DFT results

## CdSrAsI (R-3m, No. 166)
rVV10 results
electron band mass: 0.11 m_e